We ran ωB97M-V/SMD//B3LYP-D4 with no outer waters on the Au(C2O4)(OH)²⁻ ion in water solution (linear, singlet, ligand bound by 1 carboxyl O; ligand, in any protonation state: oxalate) and found that its Au-O(carboxyl) bond order (Wiberg) is 0.32 and its WBI of the Au–O(hydroxide) bond is 0.44.